First-principles data

[transition-state theory with Eckart tunneling on PBE0-D3(BJ)//ωB97X-D3(BJ)] reaction SiH2I2(g) + Si2Cl6(g) → SiH2ISiCl3(g) + SiCl3I(g) (remark: not checked against measurements; a lower saddle may exist): log10 of the bimolecular rate constant in cm³/(molecule·s) at 100 °C (high-pressure limit) = -54.3, log10 of the bimolecular rate constant in cm³/(molecule·s) at 200 °C (high-pressure limit) = -46.1, log10 of the bimolecular rate constant in cm³/(molecule·s) at 300 °C (high-pressure limit) = -40.7, log10 of the bimolecular rate constant in cm³/(molecule·s) at 400 °C (high-pressure limit) = -36.9
[transition-state theory with Eckart tunneling on ωB97M-V//ωB97X-D3(BJ)] protonolysis reaction GeCl2(NH2)2(g) + NH3(g) → GeCl(NH2)3(g) + HCl(g) (remark: this method missed its lab check on rates): log10 of the bimolecular rate constant in cm³/(molecule·s) at 100 °C (high-pressure limit) = -17.7, log10 of the bimolecular rate constant in cm³/(molecule·s) at 200 °C (high-pressure limit) = -16.9, log10 of the bimolecular rate constant in cm³/(molecule·s) at 300 °C (high-pressure limit) = -16.4, log10 of the bimolecular rate constant in cm³/(molecule·s) at 400 °C (high-pressure limit) = -16.0
[transition-state theory with Eckart tunneling on PBE0-D3(BJ)//ωB97X-D3(BJ)] gas-phase abstraction Ti(N(CH3)2)2Cl2 + NH2 → Ti(CH3NCH2)(N(CH3)2)Cl2 + NH3 (remark: not checked against measurements): log10 of the bimolecular rate constant in cm³/(molecule·s) at 100 °C (high-pressure limit) = -14.0, log10 of the bimolecular rate constant in cm³/(molecule·s) at 200 °C (high-pressure limit) = -14.0, log10 of the bimolecular rate constant in cm³/(molecule·s) at 300 °C (high-pressure limit) = -14.0, log10 of the bimolecular rate constant in cm³/(molecule·s) at 400 °C (high-pressure limit) = -14.0
[transition-state theory with Eckart tunneling on r²SCAN-D4//ωB97X-D3(BJ)] homogeneous gas reaction in which Ru(CH2CHCH2)2 oxidatively adds SiH2Cl2 to afford Ru(CH2CHCH2)2(SiH2Cl)Cl (remark: the same calculation in ωB97M-V missed its lab check on rates; overstated, as the saddle lies below the reactants; may be far slower at low pressure): log10 of the bimolecular rate constant in cm³/(molecule·s) at 100 °C (high-pressure limit) = -9.7, log10 of the bimolecular rate constant in cm³/(molecule·s) at 200 °C (high-pressure limit) = -10.5, log10 of the bimolecular rate constant in cm³/(molecule·s) at 300 °C (high-pressure limit) = -11.4, log10 of the bimolecular rate constant in cm³/(molecule·s) at 400 °C (high-pressure limit) = -12.1
[transition-state theory with Eckart tunneling on r²SCAN-D4//ωB97X-D3(BJ)] gas-phase oxygen transfer Ir(acac)(cod) + N2O → IrO(acac)(cod) + N2, acac: acetylacetonate, cod: 1,5-cyclooctadiene (remark: the same calculation in ωB97M-V missed its lab check on rates; needs a change of spin, so may be far slower; strong spin-orbit coupling is left out; a far lower saddle may exist): base-10 logarithm of the bimolecular rate constant in cm³ molecule⁻¹ s⁻¹ for the triplet path at 100 °C in the high-pressure limit = -32.6, base-10 logarithm of the bimolecular rate constant in cm³ molecule⁻¹ s⁻¹ for the triplet path at 200 °C in the high-pressure limit = -28.4, base-10 logarithm of the bimolecular rate constant in cm³ molecule⁻¹ s⁻¹ for the triplet path at 300 °C in the high-pressure limit = -25.7, base-10 logarithm of the bimolecular rate constant in cm³ molecule⁻¹ s⁻¹ for the triplet path at 400 °C in the high-pressure limit = -23.7
[transition-state theory with Eckart tunneling on ωB97M-V//ωB97X-D3(BJ)] gas-phase reaction of Rh(hfac)(CO)2 with Si2H6 to give Rh(SiH3)2(hfac)(CO)2, hfac: hexafluoroacetylacetonate (remark: this method missed its lab check on rates; may be far slower at low pressure): log10 of the bimolecular rate constant in cm³/(molecule·s) at 100 °C (high-pressure limit) = -24.5, log10 of the bimolecular rate constant in cm³/(molecule·s) at 200 °C (high-pressure limit) = -22.5, log10 of the bimolecular rate constant in cm³/(molecule·s) at 300 °C (high-pressure limit) = -21.1, log10 of the bimolecular rate constant in cm³/(molecule·s) at 400 °C (high-pressure limit) = -20.1
[transition-state theory with Eckart tunneling on r²SCAN-D4//ωB97X-D3(BJ)] the gas-phase protolysis SiH(CH3)3 + HBr → SiBr(CH3)3 + H2 (remark: the same calculation in ωB97M-V missed its lab check on rates): log10 of the bimolecular rate constant in cm³/(molecule·s) at 100 °C (high-pressure limit) = -27.6, log10 of the bimolecular rate constant in cm³/(molecule·s) at 200 °C (high-pressure limit) = -24.5, log10 of the bimolecular rate constant in cm³/(molecule·s) at 300 °C (high-pressure limit) = -22.4, log10 of the bimolecular rate constant in cm³/(molecule·s) at 400 °C (high-pressure limit) = -20.9
[transition-state theory with Eckart tunneling on PW6B95-D3(BJ)//ωB97X-D3(BJ)] gas-phase oxidative addition Rh(acac)(COD) + CH3CH2I → Rh(C2H5)(acac)(COD)I, acac: acetylacetonate, cod: 1,5-cyclooctadiene (remark: the same calculation in ωB97M-V missed its lab check on rates; may be far slower at low pressure; backside and radical paths weren't searched): log10 of the bimolecular rate constant in cm³/(molecule·s) at 100 °C (high-pressure limit) = -33.6, log10 of the bimolecular rate constant in cm³/(molecule·s) at 200 °C (high-pressure limit) = -29.8, log10 of the bimolecular rate constant in cm³/(molecule·s) at 300 °C (high-pressure limit) = -27.3, log10 of the bimolecular rate constant in cm³/(molecule·s) at 400 °C (high-pressure limit) = -25.5
[transition-state theory with Eckart tunneling on ωB97M-V//ωB97X-D3(BJ)] gas-phase reaction Hf(CH3O)(MeCp)2(CH3) + cyclo[OSiH2OSiH2OSiH2] → Hf(OSiH2OSiH2OSiH2(cyclo[C(CH3)CHCHCHCH]))(CH3O)(MeCp)(CH3), second reactant: a molecular model of a siloxane ring of three Si; surface modeled: silica (remark: not checked against measurements; a far lower saddle may exist): log10 of the bimolecular rate constant in cm³/(molecule·s) at 100 °C (high-pressure limit) = -39.1, log10 of the bimolecular rate constant in cm³/(molecule·s) at 200 °C (high-pressure limit) = -34.2, log10 of the bimolecular rate constant in cm³/(molecule·s) at 300 °C (high-pressure limit) = -31.0, log10 of the bimolecular rate constant in cm³/(molecule·s) at 400 °C (high-pressure limit) = -28.8
[transition-state theory with Eckart tunneling on ωB97M-V//ωB97X-D3(BJ)] protonolysis reaction SiFI3(g) + HI(g) → SiI4(g) + HF(g) (remark: this method missed its lab check on rates): log10 of the bimolecular rate constant in cm³/(molecule·s) at 100 °C (high-pressure limit) = -39.9, log10 of the bimolecular rate constant in cm³/(molecule·s) at 200 °C (high-pressure limit) = -34.2, log10 of the bimolecular rate constant in cm³/(molecule·s) at 300 °C (high-pressure limit) = -30.6, log10 of the bimolecular rate constant in cm³/(molecule·s) at 400 °C (high-pressure limit) = -28.0
[transition-state theory with Eckart tunneling on PW6B95-D3(BJ)//ωB97X-D3(BJ)] protolysis reaction AlH(CH3)2(g) + (CH3)2NNH2(g) → Al(CH3N(CH3)NH)(CH3)2(g) + H2(g) (remark: the same calculation in ωB97M-V missed its lab check on rates): log10 of the bimolecular rate constant in cm³/(molecule·s) at 100 °C (high-pressure limit) = -15.3, log10 of the bimolecular rate constant in cm³/(molecule·s) at 200 °C (high-pressure limit) = -15.3, log10 of the bimolecular rate constant in cm³/(molecule·s) at 300 °C (high-pressure limit) = -15.2, log10 of the bimolecular rate constant in cm³/(molecule·s) at 400 °C (high-pressure limit) = -15.1
[transition-state theory with Eckart tunneling on r²SCAN-D4//ωB97X-D3(BJ)] the gas-phase reaction Hf(MeCp)2(CH3)2 + SiF(OH)(OSiH3)2 → Hf(OSiF(OSiH3)2)(MeCp)(CH3)2 + MeCpH, second reactant: a molecular model of a silanol beside a fluoride; surface modeled: silica; MeCpH: 1-methylcyclopentadiene (remark: not checked against measurements; part of the path wasn't followed, so the barrier may be higher): log10 of the bimolecular rate constant in cm³/(molecule·s) at 100 °C (high-pressure limit) = -22.5, log10 of the bimolecular rate constant in cm³/(molecule·s) at 200 °C (high-pressure limit) = -21.5, log10 of the bimolecular rate constant in cm³/(molecule·s) at 300 °C (high-pressure limit) = -20.9, log10 of the bimolecular rate constant in cm³/(molecule·s) at 400 °C (high-pressure limit) = -20.4
[transition-state theory with Eckart tunneling on PW6B95-D3(BJ)//ωB97X-D3(BJ)] Pt(CH3)2(cod)(g) + BCl3(g) → Pt(CH3)(cod)Cl(g) + BCl2CH3(g), cod: 1,5-cyclooctadiene (remark: not checked against measurements; a far lower saddle may exist): log10 of the bimolecular rate constant in cm³/(molecule·s) at 100 °C (high-pressure limit) = -18.4, log10 of the bimolecular rate constant in cm³/(molecule·s) at 200 °C (high-pressure limit) = -17.9, log10 of the bimolecular rate constant in cm³/(molecule·s) at 300 °C (high-pressure limit) = -17.6, log10 of the bimolecular rate constant in cm³/(molecule·s) at 400 °C (high-pressure limit) = -17.3
[transition-state theory with Eckart tunneling on ωB97M-V//ωB97X-D3(BJ)] gas-phase abstraction by F from the nickel complex Ni(tmeda)Cl2, yielding Ni(CH3N(CH2)CH2CH2N(CH3)CH3)Cl2 and HF, tmeda: tetramethylethylenediamine (remark: not checked against measurements; in ωB97M-V at 300 °C it's limited by collisions, so only an upper bound; spin-contaminated; part of the path wasn't followed, so the barrier may be higher; overstated, as the saddle lies below the reactants): log10 of the bimolecular rate constant in cm³/(molecule·s) at 100 °C (high-pressure limit) = -9.3, log10 of the bimolecular rate constant in cm³/(molecule·s) at 200 °C (high-pressure limit) = -9.2, log10 of the bimolecular rate constant in cm³/(molecule·s) at 300 °C (high-pressure limit) = -9.3, log10 of the bimolecular rate constant in cm³/(molecule·s) at 400 °C (high-pressure limit) = -9.6
[transition-state theory with Eckart tunneling on ωB97M-V//ωB97X-D3(BJ)] protonolysis reaction MoCl4(g) + CH3CH2OH(g) → Mo(CH3CH2O)Cl3(g) + HCl(g) (remark: this method missed its lab check on rates; overstated, as the saddle lies below the reactants): log10 of the bimolecular rate constant in cm³/(molecule·s) at 100 °C (high-pressure limit) = -13.4, log10 of the bimolecular rate constant in cm³/(molecule·s) at 200 °C (high-pressure limit) = -13.6, log10 of the bimolecular rate constant in cm³/(molecule·s) at 300 °C (high-pressure limit) = -13.7, log10 of the bimolecular rate constant in cm³/(molecule·s) at 400 °C (high-pressure limit) = -13.7
[transition-state theory with Eckart tunneling on ωB97M-V//ωB97X-D3(BJ) (ωB97X-V for some structures)] gas-phase formation of RuO(C2H5)F3 and Zn(C2H5)F from RuOF4 and Zn(C2H5)2 via ligand exchange (remark: not checked against measurements; a lower saddle may exist; overstated, as the saddle lies below the reactants): log10 of the bimolecular rate constant in cm³/(molecule·s) at 100 °C (high-pressure limit) = -13.5, log10 of the bimolecular rate constant in cm³/(molecule·s) at 200 °C (high-pressure limit) = -13.9, log10 of the bimolecular rate constant in cm³/(molecule·s) at 300 °C (high-pressure limit) = -14.0, log10 of the bimolecular rate constant in cm³/(molecule·s) at 400 °C (high-pressure limit) = -14.1
[transition-state theory with Eckart tunneling on r²SCAN-D4//ωB97X-D3(BJ)] protonolysis reaction SiHClI2(g) + HCl(g) → SiCl2I2(g) + H2(g) (remark: the same calculation in ωB97M-V missed its lab check on rates): log10 of the bimolecular rate constant in cm³/(molecule·s) at 100 °C (high-pressure limit) = -35.1, log10 of the bimolecular rate constant in cm³/(molecule·s) at 200 °C (high-pressure limit) = -30.5, log10 of the bimolecular rate constant in cm³/(molecule·s) at 300 °C (high-pressure limit) = -27.5, log10 of the bimolecular rate constant in cm³/(molecule·s) at 400 °C (high-pressure limit) = -25.4
[transition-state theory with Eckart tunneling on PW6B95-D3(BJ)//ωB97X-D3(BJ)] gas-phase reaction Hf(MeCp)2(CH3)2 + SiH(NH2)3 → HfH(MeCp)(CH3)2 + Si(NH2)3(cyclo[C(CH3)CHCHCHCH]), second reactant: a molecular model of a hydride on nitride; surface modeled: silicon nitride (remark: not checked against measurements; another of the model's groups binds in the highest saddle, which may lie too low): log10 of the bimolecular rate constant in cm³/(molecule·s) at 100 °C (high-pressure limit) = -38.7, log10 of the bimolecular rate constant in cm³/(molecule·s) at 200 °C (high-pressure limit) = -34.2, log10 of the bimolecular rate constant in cm³/(molecule·s) at 300 °C (high-pressure limit) = -31.2, log10 of the bimolecular rate constant in cm³/(molecule·s) at 400 °C (high-pressure limit) = -29.1
[transition-state theory with Eckart tunneling on PW6B95-D3(BJ)//ωB97X-D3(BJ)] the gas-phase protolysis TiBr3F + HF → TiBr2F2 + HBr (remark: the same calculation in ωB97M-V missed its lab check on rates): log10 of the bimolecular rate constant in cm³/(molecule·s) at 100 °C (high-pressure limit) = -18.0, log10 of the bimolecular rate constant in cm³/(molecule·s) at 200 °C (high-pressure limit) = -17.0, log10 of the bimolecular rate constant in cm³/(molecule·s) at 300 °C (high-pressure limit) = -16.3, log10 of the bimolecular rate constant in cm³/(molecule·s) at 400 °C (high-pressure limit) = -15.8
[transition-state theory with Eckart tunneling on PW6B95-D3(BJ)//ωB97X-D3(BJ)] gas-phase ligand exchange Ti(N(CH3)2)2Cl2 + Si2H6 → TiH(N(CH3)2)2Cl + SiH3SiH2Cl (remark: not checked against measurements): log10 of the bimolecular rate constant in cm³/(molecule·s) at 100 °C (high-pressure limit) = -30.6, log10 of the bimolecular rate constant in cm³/(molecule·s) at 200 °C (high-pressure limit) = -27.4, log10 of the bimolecular rate constant in cm³/(molecule·s) at 300 °C (high-pressure limit) = -25.3, log10 of the bimolecular rate constant in cm³/(molecule·s) at 400 °C (high-pressure limit) = -23.7
[transition-state theory with Eckart tunneling on ωB97M-V//ωB97X-D3(BJ)] gas-phase oxidative addition Pt(CH3)2(cod) + H2S → PtH(CH3)2(cod)(SH), cod: 1,5-cyclooctadiene (remark: this method missed its lab check on rates; part of the path wasn't followed, so the barrier may be higher; may be far slower at low pressure): log10 of the bimolecular rate constant in cm³/(molecule·s) at 100 °C (high-pressure limit) = -27.2, log10 of the bimolecular rate constant in cm³/(molecule·s) at 200 °C (high-pressure limit) = -24.3, log10 of the bimolecular rate constant in cm³/(molecule·s) at 300 °C (high-pressure limit) = -22.4, log10 of the bimolecular rate constant in cm³/(molecule·s) at 400 °C (high-pressure limit) = -21.1
[transition-state theory with Eckart tunneling on ωB97M-V//ωB97X-D3(BJ)] the gas-phase abstraction Ru(Me-amd)2(CO)2 + CH3 → Ru(CH3NC(CH2)NCH3)(Me-amd)(CO)2 + CH4, Me-amd: N,N'-dimethylacetamidinate (remark: not checked against measurements): log10 of the bimolecular rate constant in cm³/(molecule·s) at 100 °C (high-pressure limit) = -18.5, log10 of the bimolecular rate constant in cm³/(molecule·s) at 200 °C (high-pressure limit) = -17.5, log10 of the bimolecular rate constant in cm³/(molecule·s) at 300 °C (high-pressure limit) = -16.8, log10 of the bimolecular rate constant in cm³/(molecule·s) at 400 °C (high-pressure limit) = -16.2
[transition-state theory with Eckart tunneling on PBE0-D3(BJ)//ωB97X-D3(BJ)] gas-phase ligand exchange Sc(acac)3 + BH3 → ScH(acac)2 + BH2OC(CH3)(CHC(CH3)(O)), acac: acetylacetonate (remark: not checked against measurements): log10 of the bimolecular rate constant in cm³/(molecule·s) at 100 °C (high-pressure limit) = -27.1, log10 of the bimolecular rate constant in cm³/(molecule·s) at 200 °C (high-pressure limit) = -24.4, log10 of the bimolecular rate constant in cm³/(molecule·s) at 300 °C (high-pressure limit) = -22.6, log10 of the bimolecular rate constant in cm³/(molecule·s) at 400 °C (high-pressure limit) = -21.3
[transition-state theory with Eckart tunneling on PBE0-D3(BJ)//ωB97X-D3(BJ)] vapor-phase exchange reaction of Nb(CH3)3Cl2 with SiH3N(CH3)2 yielding Nb(N(CH3)2)(CH3)2Cl2 and SiH3CH3 (remark: not checked against measurements): log10 of the bimolecular rate constant in cm³/(molecule·s) at 100 °C (high-pressure limit) = -28.8, log10 of the bimolecular rate constant in cm³/(molecule·s) at 200 °C (high-pressure limit) = -26.4, log10 of the bimolecular rate constant in cm³/(molecule·s) at 300 °C (high-pressure limit) = -24.8, log10 of the bimolecular rate constant in cm³/(molecule·s) at 400 °C (high-pressure limit) = -23.6